{"compound": "zircon-type thorium orthosilicate", "system": "neutral Th vacancy (V_Th), simulation box of 36 atoms", "method": "r2SCAN+D4", "calculated max. energy gap near E_F [eV]": 4.363, "calculated E_LUMO − E_HOMO [eV]": 0.289}
{"compound": "PbFCl-type CaFCl", "method": "HSE06 hybrid DFT", "calculated max. energy gap near E_F [eV]": 7.290, "calculated E_LUMO − E_HOMO [eV]": 7.290}
{"compound": "Y2ScInN4", "space_group": "Pmmm, no. 47", "system": "Si-for-N substitution (Si_N) (next to 2 In, 2 Sc and 2 Y), sublattice concentration 1/16", "method": "mBJ", "remark": "doubtful", "calculated max. energy gap near E_F [eV]": 0.690}
{"compound": "nitratine (sodium nitrate)", "system": "Ge-for-N substitution (Ge_N), sublattice concentration 1/6", "method": "DFT (PBEsol)", "calculated max. energy gap near E_F [eV]": 3.047, "calculated E_LUMO − E_HOMO [eV]": 0.000}
{"compound": "KMgAs", "space_group": "Pmmn, no. 59", "system": "Bi-for-Mg substitution (Bi_Mg), -3% biaxial strain in the (100) plane (indexed on the ordered cell), 1 in 8", "method": "PBEsol0", "calculated max. energy gap near E_F [eV]": 1.151, "calculated E_LUMO − E_HOMO [eV]": 0.000}
{"compound": "SnF4", "space_group": "I4/mmm", "system": "O substituting for F (1-fold site), under +0.8% of biaxial strain in the (001) plane, 25% O", "method": "HSE06+D3(BJ)", "remark": "doubtful", "calculated max. energy gap near E_F [eV]": 2.381}
{"compound": "Ga4TeSeS2", "system": "neutral Te antisite on the Se site (Te_Se) in a sheet, simulation box of 32 atoms", "method": "HSE06 hybrid DFT", "calculated max. energy gap near E_F [eV]": 2.274, "calculated E_LUMO − E_HOMO [eV]": 2.274}
{"compound": "Ga3PAs2", "space_group": "Cm", "system": "N substituting for P, 1 in 6", "method": "HSE06 hybrid DFT", "calculated max. energy gap near E_F [eV]": 1.022, "calculated E_LUMO − E_HOMO [eV]": 1.022}